Calculated properties

* the reaction RhO(MeCp)* → RhO* + (MeCp)* on Rh(100): harmonic transition-state theory on rev-vdW-DF2 (remark: this method missed its lab check on barriers) log10 of the site-normalized backward rate constant in s⁻¹ at unit coverages, 300 °C 5.3
* Al/W co-substituted Pca2₁ HfO2 (Al on 6.25% of cation sites, W on 3.12% of cation sites), stress-free, single Hf29Al2WO64 special quasirandom structure, collective polarization reversal through the Pbcm intermediate with oxygen crossing the cation planes: r2SCAN+rVV10 saddle-point volume per cation site 31.93 Å3, theoretical bandgap energy (at the transition state) 3.01 eV
* α-aluminum oxide (#167), silicon replacing aluminum paired with calcium replacing aluminum, charge +2, spin 1, about C1 symmetry, nucleus: Si with 6 O at 1.80 to 1.84 Å, part of the defect, 5.28 Å from the atom with the most spin: DFT-HSE06 atomic spin population (Voronoi partitioning) 0.000 electrons
* amorphous ternary oxide containing indium and zinc in a mole ratio of 1 to 1, O atom (bonded to 3 In; to 3 In and 1 Zn without the defect; 2.62 Å from the defect) at an O vacancy holding one H (charge +1; as H on metal; the missing O was bonded to 1 In and 2 Zn; nearest metals Zn at 1.8 Å, Zn at 1.9 Å, In at 2.4 Å, In at 3.4 Å and Zn at 3.5 Å): LAK on r2SCAN geometries (remark: such values missed their lab check; a learned potential made the glass) ¹⁷O quadrupole coupling C_Q (eQV_zz/h) 5.52 MHz
* SiH2CH3(ads) on the mixed Ni–Si termination of NiSi(010) (unit cell edges b < a < c): rev-vdW-DF2 (remark: a bond is so stretched that an adsorbate may be little more than its pieces; some starts fell apart, so it may be short-lived) adsorbate net charge from Bader charge analysis -0.32 e, adsorbate-induced work function change, one adsorbate per 1.16 nm² -0.54 eV, ω_max of the adsorbate (harmonic) 3036 1/cm
* the gas-phase dissociation AuMe3(PMe3) → AuMe2(PMe3) + CH3: CCSD(T)//ωB97X-D3(BJ) (remark: not checked against measurements) bond cleavage energy at 0 K 2.50 eV
* O vacancy close to the GaN(1-100)/SiO2 interface, a-SiO2, distance to interface 1: 3.9 Å, site coordination: 2 Si, EF = E_VBM(GaN), reference: O2 molecule: HISS (remark: one site in one model; not checked against measurements) ΔEf, charge state +2 2.82 eV, ΔEf, charge state +1 4.70 eV, ΔEf, charge state 0 5.46 eV
* reaction Co(CH2CHCH2)(CO)3* → Co(CH2CHCH)(CO)3* + H* on Co/Si-terminated CoSi(100) precovered with 15.4 H per nm², simulation cell of 1.56 nm² in the surface plane: rev-vdW-DF2 C-H bond length in the transition state (breaking bond) 1.47 angstrom, ν‡ (magnitude of the imaginary frequency, fixed slab) 527 1/cm, total net Bader charge of the adsorbed species in the TS geometry -0.63 e, zero-point energy contribution to the forward activation barrier -0.12 eV
* amorphous ternary oxide containing gallium and zinc in a mole ratio of 2 to 1, Ga atom (bonded to 4 O; 3.64 Å from the defect) at interstitial H (charge -1; as a hydroxyl; nearest metals Ga at 2.4 Å, Zn at 2.5 Å, Zn at 3.1 Å, Ga at 3.1 Å and Zn at 3.2 Å): HSE06 on r2SCAN geometries (remark: such values missed their lab check; a learned potential made the glass; it may ionize in a larger cell; metals trap two of the electrons) ⁷¹Ga NMR quadrupolar coupling parameter C_Q -17.7 MHz
* cyclo-CH2CH2CH2CH2CHCH/Ti5Si3(0001) (Si/Ti termination): rev-vdW-DF2 (remark: this method missed its lab check; the program warned about an electronic state) Ead (negative = bound) -1.89 eV, formation energy referenced to gas-phase CH4 and H2 3.34 eV
* shorted parallel-plate capacitor made of (0001)-oriented WZ Al0.86Sc0.14N and (111)-oriented, vanadium-terminated VN electrodes, film thickness 8 cation planes, less abundant cation ordered in zigzag chains, rock-salt-structured VN strained in-plane to match the film, atomically sharp interfaces, single-domain state: r2SCAN+rVV10 (remark: this method missed its lab check; includes any change in the interface's bonding) change in electron Schottky barrier height on polarization reversal (P away from minus toward the electrode) -0.97 eV, effective screening length λ_eff -0.033 angstrom
* bare (111)-oriented platinum surface, ordered monolayer of the carboxylic acid C12H22O2 (R-COOH → RCOO* + ½ H2, R = undec-10-enyl): optB88-vdW on rev-vdW-DF2 geometries (remark: this kind of calculation missed its lab check) molecular areal density of lowest energy per molecule (candidates 3.75, 4.28 and 5) 4.28 molecules/nm²
* bare β-Si3N4(0001), C atom (bonded to H and 2 C, and to Si of the surface) of intact adsorbed HfCp(NMe2)3, coverage 0.67 per nm²: r2SCAN ΔSCF on r2SCAN+rVV10 geometries (remark: not checked against measurements; the surface is metastable, as it has a lower form; partly dissociated, with a bond stretched by over 18%; at best metastable, as a reacted form is lower) C 1s chemical shift ΔEb against C with H, 2 C and Hf neighbours in HfCp(NMe2)3 vapour 0.01 eV, initial-state part of the C 1s shift (relative to C bonded to H, 2 C and Hf in gaseous HfCp(NMe2)3) 0.97 eV, ΔEFS, final-state contribution to the C 1s BE shift relative to C bonded to H, 2 C and Hf in gaseous CpHf(NMe2)3 -0.96 eV
* GaN(0001), with NH2 on three in four of the top Ga atoms and NH3 on the rest, etch step *Ga + *NH2 + HF(g) + NH3(g) → *Ga-F + NH3(g) + NH3(g) (HF turning NH2 into NH3, with NH3 as the proton's relay), 1.05 nm² cell: r2SCAN+rVV10 (remark: not checked against measurements; includes a rearrangement after desorption; the polar slab has an unscreened field) energy required to desorb both product molecules into the gas phase -0.70 eV
* gaseous P(SiH3), name: (silyl)phosphorus: binary-encounter-Bethe (BEB) theory on G0W0 levels//ωB97X-D3(BJ) (remark: this method missed its lab check) peak electron-impact total ionization cross section (TICS) 8.76 Å²
* carbon on the oxygen site with added hydrogen near the interface of a-Al2O3 on a-In3GaZn2O8, a-Al2O3 side of interface 1, d = 0.3 Å: DFT-r2SCAN (remark: one site in one model; the passivant doesn't stay bonded at the defect; this method missed its lab check) O-H bond distance, charge state +7 0.992 angstrom, harmonic O-H stretching-mode wavenumber (q = +7) 3166 1/cm, anharmonic ν̃(O–H) stretch, charge state +7 2826 1/cm, harmonic O-D stretch wavenumber at charge state +7 2305 1/cm, anharmonic stretch wavenumber of the O-D bond, charge +7 2127 1/cm